Calculated properties

When neutral antisite niobium on the tantalum sublattice in NbS4Ta (P-6m2) (24-atom supercell) is calculated with rVV10 (remark: doubtful: the cells may differ in a second way, such as a distortion that only some of them made, so their differences needn't come from the stated change), the mean density of states in a window of roughly ±0.4 eV centred on EF is 0.648 states/eV per atom.

When hafnium incorporated on the vanadium sublattice in cubic trivanadium silicide (substituted fraction x = 1/24) is calculated with optB88-vdW, the mean density of states in a window of roughly ±0.4 eV centred on EF is 1.249 states/eV per atom.

We ran DFT (r2SCAN) on CdPd5Se (P4/mmm) and found that its mean density of states in a window of roughly ±0.4 eV centred on EF is 0.336 states/eV per atom.

When cadmium incorporated on the aluminum sublattice (next to 6 Al and 6 Mg) in Al2Mg (Cmcm) (substituted fraction x = 1/24) is calculated with revTPSS, the mean density of states in a window of roughly ±0.4 eV centred on EF is 0.418 states/eV per atom.

When phosphorus incorporated on the selenium sublattice in cubic palladium diselenide (substituted fraction x = 1/16) is calculated with DFT (LDA), the mean density of states in a window of roughly ±0.4 eV centred on EF is 0.544 states/eV per atom.

When hcp aluminium is calculated with PBE+D3(BJ) (remark: doubtful), the mean density of states in a window of roughly ±0.4 eV centred on EF is 0.373 states/eV per atom.

When indium incorporated on the gallium sublattice in AlGa (Aem2) (substituted fraction x = 1/16) is calculated with DFT (PBE), the mean density of states in a window of roughly ±0.4 eV centred on EF is 0.217 states/eV per atom.

We ran DFT (PBE) on tungsten incorporated on the hafnium sublattice in HfN3TiZr (P3m1) (substituted fraction x = 1/4) and found that its mean density of states in a window of roughly ±0.4 eV centred on EF is 0.380 states/eV per atom.